{"formula": "TiNiSi4", "sg": "No. 12", "case": "Ni_Si^{0} (next to 3 Si and 4 Ti), 36-atom cell, chemical potentials of the pure elements", "xc": "SevenNet-l3i5 (machine-learned potential)", "defect formation energy [eV]": 0.2}
{"formula": "TiMo5Al2", "sg": "No. 115", "case": "Cd_Al, on 1 of 8 sublattice sites", "xc": "r²SCAN", "density of states within about 0.4 eV of the Fermi energy [states/eV per atom]": 0.651}
{"formula": "Au2SnSb(11-20) surface", "sg": "No. 160", "case": "8.3 Å thick", "xc": "vdW-DF-cx", "work function [eV]": 4.3}
{"formula": "Cd3HgSeTe3(010) surface", "sg": "No. 8", "case": "4.5 Å thick", "xc": "HISS", "calculated Eg [eV]": 2.8}
{"formula": "TiNbW2N4", "sg": "No. 38", "case": "F_N (next to 2 Nb, 1 Ti and 3 W), on 1 of 12 sublattice sites", "xc": "OFR2", "density of states within about 0.4 eV of the Fermi energy [states/eV per atom]": 0.274}
{"formula": "LaAgCdP2", "sg": "No. 156", "case": "Mg_Ag, on 1 of 9 sublattice sites", "xc": "MACE-MPA-0 (machine-learned potential)", "substitution energy [eV]": -1.0}
{"formula": "Sn2Ge6S4Te3Se", "sg": "No. 8", "xc": "HSE", "calculated Eg [eV]": 0.4}
{"formula": "TaWMo2N4", "sg": "No. 5", "case": "W_Mo^{0} (site 1 of 2), 24-atom cell, chemical potentials of the pure elements", "xc": "HSE", "remark": "doubtful: it includes the strain energy of another functional's geometry", "defect formation energy [eV]": 0.5}
{"formula": "Zr2S", "sg": "P-3m1", "case": "Te substituting for S, 1 in 9", "xc": "GGA-PBEsol", "density of states within about 0.4 eV of the Fermi energy [states/eV per atom]": 0.581}
{"formula": "Mn2Fe2PdNi3(110) surface", "sg": "No. 123", "case": "5.6 Å thick", "xc": "r²SCAN", "density of states within about 0.2 eV of the Fermi energy [states/eV per atom]": 0.576, "spin polarisation in the vicinity of the Fermi level [%]": -51.14, "largest on-site spin moment [Bohr magnetons]": 4.084}
{"formula": "Ca2LaTaN4", "sg": "No. 31", "case": "Ca_Ta^{0}, 32-atom cell, chemical potentials of the pure elements", "xc": "TPSS", "remark": "doubtful: it includes the strain energy of another functional's geometry", "defect formation energy [eV]": 7.3}
{"formula": "La5Cu4Zn", "sg": "P4/mmm", "xc": "PET-OMat-S (machine-learned potential)", "minimum optical phonon frequency ω_min at the Γ point (imaginary modes negative) [cm^-1]": 29.01}
{"formula": "Pb2Sn2HgS5", "sg": "No. 8", "case": "Cl_S (site 5 of 5), on 1 of 15 sublattice sites", "xc": "PET-OMat-S (machine-learned potential)", "substitution energy [eV]": -0.8}
{"formula": "Ba2MgBi2", "sg": "No. 72", "xc": "PET-MAD-S 1.6 (machine-learned potential)", "bulk modulus K [GPa]": 27}
{"formula": "C49 titanium disilicide", "case": "Mo_Si (12-fold site), 25% Mo substitution", "xc": "HSE", "density of states within about 0.4 eV of the Fermi energy [states/eV per atom]": 0.361}
{"formula": "Rh2Ag3AuZn6", "sg": "I4mm", "xc": "GGA-PBEsol", "density of states within about 0.4 eV of the Fermi energy [states/eV per atom]": 0.263, "isotropic shear modulus μ (Hill approximation) [GPa]": 45.57, "isotropic Young's modulus in the Voigt–Reuss–Hill (VRH) scheme [GPa]": 123.1, "maximum zone-centre vibrational frequency of the computational cell [cm^-1]": 244.3, "energy of mixing ΔE_mix (reference states: RhAu2Zn3 and RhAg2Zn3, both in space group P4/mmm) [meV atom⁻¹]": -6.789, "Poisson's ratio (Hill)": 0.350}
{"formula": "LaCu2Zn2", "sg": "No. 139", "case": "Zn_La^{0}, 25-atom cell, chemical potentials of the pure elements", "xc": "r²SCAN", "defect formation energy [eV]": 2.7}
{"formula": "Zn3S2Te(10-10) surface", "sg": "No. 186", "case": "10.3 Å thick", "xc": "r²SCAN+D3(BJ)+SOC", "remark": "doubtful: it includes the strain energy of another functional's geometry", "surface energy γ [J m⁻²]": 0.7}
{"formula": "Hf3ZrS7Te", "sg": "No. 6", "case": "H_i^{0}, 24-atom simulation cell", "xc": "HSEsol", "density of states within about 0.4 eV of the Fermi energy [states/eV per atom]": 0.191}
{"formula": "Pd5Ni7", "case": "film, in (100) orientation,, ~12 Å thick ({10-12} of the parent hexagonal lattice), outermost Pd replaced by Pt", "xc": "HSE", "calculated Eg [eV]": 0.0}
{"formula": "InGaBAs3", "sg": "No. 1", "case": "V_In^{0} (site 2 of 2), 24-atom simulation cell", "xc": "rev-vdW-DF2", "calculated E_gap (HOMO-LUMO) [eV]": 0.000}
{"formula": "La2FeAlO6", "sg": "C2/m", "xc": "GGA-PBEsol", "remark": "not the ground state", "largest on-site spin moment [Bohr magnetons]": 3.879}
{"formula": "CaIrP(001) surface", "sg": "No. 198", "case": "12.3 Å thick", "xc": "vdW-DF3-opt2", "remark": "doubtful: it includes the strain energy of another functional's geometry", "surface energy γ [J m⁻²]": 1.5}
{"formula": "Nb2W2S7Se", "sg": "No. 156", "xc": "GFN1-xTB (tight binding)", "remark": "doubtful: it relaxed to a cell whose proportions differ from the given one's by over 8%", "density of states within about 0.4 eV of the Fermi energy [states/eV per atom]": 0.558}